Computed values

r2SCAN+rVV10//rev-vdW-DF2 gives the splitting of surface-bound CH₃CH₂OH into surface-bound CH₃CHOH and one H adatom on Ru(0001) with C6H5C2H5 preadsorbed at an areal density of 1.3 nm⁻² (1.59 nm² cell, PhEt: ethylbenzene) (remark: the same calculation in rev-vdW-DF2 missed its lab check on clean surfaces' barriers; the clean surface's cell may differ in width) an energy of the transition state less that on the clean surface, both relative to the gas of 0.30 eV.
RPBE//rev-vdW-DF2 predicts that the dissociation of adsorbed MoF₆ into adsorbed MoF₅ and F on Zn-precovered Mo(110) (14.3 Zn atoms per nm²) (supercell area of 1.12 nm²) (remark: DFT didn't follow the whole path; the clean surface's value is doubtful; it binds differently on the clean surface) has an energy of the transition state less that on the clean surface, both relative to the gas of 1.41 eV.
rev-vdW-DF2 gives the splitting of an adsorbed H₂ molecule into 2 H adatoms on O-precovered Rh(111), O coverage 7.9 nm⁻² (supercell area of 1.01 nm²) (remark: this method missed its lab check on clean surfaces' barriers; the layer rearranges into a higher form than its reference, and a lower one may exist; the search may have missed a lower arrangement of the layer; getting through the layer probably has a higher barrier; it binds differently on the clean surface) an energy of the transition state less that on the clean surface, both relative to the gas of 0.61 eV.